Calculated properties

[DD-RSH-CAM] sinoite (Si2ON2), gold atom occupying a silicon lattice site (Au_Si): minimum Au–O interatomic distance in charge state +3 = 1.84 Å, magnitude of the Au displacement from its lattice site for defect charge +3 = 1.15 Å, minimum Au–O interatomic distance in charge state +1 = 1.89 Å, magnitude of the Au displacement from its lattice site for defect charge +1 = 0.58 Å, minimum Au–O interatomic distance in charge state 0 = 1.92 Å, magnitude of the Au displacement from its lattice site for defect charge 0 = 0.46 Å
[HSE] monoclinic ZrO2 [P21/c], Au on Zr's site: minimum Au–O interatomic distance in charge state +1 = 1.95 Å, magnitude of the Au displacement from its lattice site for defect charge +1 = 0.30 Å, minimum Au–O interatomic distance in charge state -1 = 1.95 Å, magnitude of the Au displacement from its lattice site for defect charge -1 = 0.79 Å, minimum Au–O interatomic distance in charge state -2 = 2.05 Å, magnitude of the Au displacement from its lattice site for defect charge -2 = 0.71 Å
[HSE] α-Al2O3, gold atom occupying an aluminum lattice site (Au_Al) (remark: this charge state isn't settled): minimum Au–O interatomic distance in charge state -1 = 2.03 Å, magnitude of the Au displacement from its lattice site for defect charge -1 = 0.26 Å, minimum Au–O interatomic distance in charge state -2 = 2.07 Å, magnitude of the Au displacement from its lattice site for defect charge -2 = 0.68 Å, minimum Au–O interatomic distance in charge state -4 = 2.28 Å, magnitude of the Au displacement from its lattice site for defect charge -4 = 1.09 Å
[HSE] tetragonal SnZn2O4 [P4_122], gold atom occupying a zinc lattice site (Au_Zn), Wyckoff position 4c, coordinated by 4 O at an average distance of 1.99 Å: minimum Au–O interatomic distance in charge state +3 = 1.93 Å, magnitude of the Au displacement from its lattice site for defect charge +3 = 0.98 Å, minimum Au–O interatomic distance in charge state +1 = 2.05 Å, magnitude of the Au displacement from its lattice site for defect charge +1 = 0.03 Å, minimum Au–O interatomic distance in charge state 0 = 1.99 Å, magnitude of the Au displacement from its lattice site for defect charge 0 = 0.49 Å
[HSE] B4 ZnO, gold interstitial (Au_i): minimum Au–O interatomic distance in charge state +1 = 1.96 Å
[r²SCAN] bixbyite Y2O3, gold interstitial (Au_i) (remark: the guest may have taken a host atom's site; this charge state isn't settled): minimum Au–O interatomic distance in charge state -2 = 2.41 Å
[HSE] rock-salt MgO, gold interstitial (Au_i): minimum Au–O interatomic distance in charge state +3 = 1.90 Å, minimum Au–O interatomic distance in charge state +2 = 1.91 Å, minimum Au–O interatomic distance in charge state +1 = 1.94 Å, minimum Au–O interatomic distance in charge state 0 = 2.22 Å, minimum Au–O interatomic distance in charge state -1 = 2.07 Å
[r²SCAN] zircon-type ZrSiO4, gold atom occupying a silicon lattice site (Au_Si): minimum Au–O interatomic distance in charge state +1 = 1.88 Å, magnitude of the Au displacement from its lattice site for defect charge +1 = 0.05 Å, minimum Au–O interatomic distance in charge state 0 = 1.93 Å, magnitude of the Au displacement from its lattice site for defect charge 0 = 0.01 Å, minimum Au–O interatomic distance in charge state -1 = 1.96 Å, magnitude of the Au displacement from its lattice site for defect charge -1 = 0.02 Å